First-principles data

Formula & Method & Remark & Result \\
\hline
reaction CH$_3$C(CH$_2$)N* + O* → CH$_3$C(CH)N* + OH* on the Mo(111) surface & harmonic transition-state theory on r²SCAN+rVV10//rev-vdW-DF2 & the same calculation in rev-vdW-DF2 missed its lab check on barriers & log10(k$_f$/s⁻¹) at 200 °C, per site at unit coverages 4.1; log10(k$_f$/s⁻¹) at 300 °C, per site at unit coverages 5.6; log10(k$_f$/s⁻¹) at 400 °C, per site at unit coverages 6.7; log10 k$_b$ (s⁻¹ per site, unit coverages) at 300 °C 4.7 \\
the reaction RuO(C2H5)F3* → RuOF3* + C2H5* on Ru(0001) & harmonic transition-state theory on r²SCAN+rVV10//rev-vdW-DF2 & the same calculation in rev-vdW-DF2 missed its lab check on barriers; further bonds break past the saddle & log10 of the forward rate constant in s⁻¹ at 200 °C 6.9; log10 of the forward rate constant in s⁻¹ at 300 °C 8.0; log10 of the forward rate constant in s⁻¹ at 400 °C 8.8; log10 k$_b$ (s⁻¹ per site, unit coverages) at 300 °C 5.7 \\